Simulation summary

HfSn3S7Se (No. 160) by HSE06 hybrid DFT => computed widest gap near the Fermi level 1.458 eV, computed gap between filled and empty levels 1.458 eV